According to rev-vdW-DF2, Rh(211) with adsorbed Al(CH3)3Cl (remark: a pose with a barely broken bond is lower; some starts fell apart, so it may be short-lived) has a d_min(C–Rh), adsorbate C to surface Rh of 2.43 Å, a d_min(Cl–Rh), adsorbate Cl to surface Rh of 2.40 Å, a longest aluminum-carbon bond length in the adsorbate of 2.06 Å and an aluminum–chlorine bond length in the adsorbate of 2.34 Å.

At the rev-vdW-DF2 level, adsorbed CH3CCCCH2 on Al/Rh-terminated RhAl(110) shows a d_min(C–Rh), adsorbate C to surface Rh of 2.07 Å, a d_min(C–Al), adsorbate C to surface Al of 2.29 Å and a maximum C-C bond length within the adsorbate of 1.51 Å.